{"formula": "Si(110), with one H on each top Si atom", "case": "reaction BuSH → SBu* + H* (by S-H scission, opening one of the surface's Si-Si bonds; BuSH = butanethiol), 1.25 nm² cell", "xc": "rev-vdW-DF2//r²SCAN+rVV10", "remark": "r2SCAN+rVV10 missed its lab check on barriers", "energy barrier with respect to the adsorbed state [eV]": 1.57, "transition-state energy relative to the separated reactants [eV]": 1.18}
{"formula": "α-cristobalite SiO2(101) with 4.9 single Si-OH groups per nm²", "case": "reaction Hf-O-H* + TiCl4 → Hf-O-TiCl3* + HCl (next cycle's ligand exchange; following O-H* + HfCl4 → O-HfCl3* + HCl and then O-HfCl3* + H2O → O-HfCl2(OH)* + HCl and then O-HfCl2(OH)* + H2O → O-HfCl(OH)2* + HCl and then O-HfCl(OH)2* + H2O → O-Hf(OH)3* + HCl; the grafted Hf is bonded to one O and one OH of the surface), A = 1.63 nm² per surface cell", "xc": "RPBE//r²SCAN+rVV10", "remark": "r2SCAN+rVV10 missed its lab check on barriers; a lower path may exist; other bonds change too", "barrier height with respect to the start of the path [eV]": 1.04, "transition-state energy relative to the separated reactants [eV]": 0.79, "reverse barrier from the adsorbed products [eV]": 0.17, "effective energy barrier including the desorption step (largest climb from any state to any later state) [eV]": 1.04}